Simulation summary

InAlO<sub>3</sub> in C2/m, [001] axis strained uniaxially by +4.5%; WC; average electron effective mass: 0.27 m0
Cd2MgZnTe4 in Aem2; PBEsol; average electron effective mass: 0.09 m0
PF<sub>4</sub>Cl in P4/nmm; PBE; average electron effective mass: 0.68 m0
Li<sub>2</sub>BiNbO<sub>6</sub> in R-3; PBEsol; average electron effective mass: 0.74 m0
In<sub>3</sub>ScAl<sub>2</sub>N<sub>6</sub> in P31m, [11-20] axis strained uniaxially by -2.4%; AM05; average electron effective mass: 0.19 m0
rock-salt strontium telluride in Fm-3m, (001) plane strained biaxially by -1.6%; PBEsol (remark: doubtful); average electron effective mass: 0.32 m0
Sc<sub>2</sub>Ge<sub>2</sub>Se<sub>5</sub> in P-3m1; LDA; average electron effective mass: 0.23 m0
MgZn3S2Te2 in P3m1; PBE+D3(BJ); average electron effective mass: 0.14 m0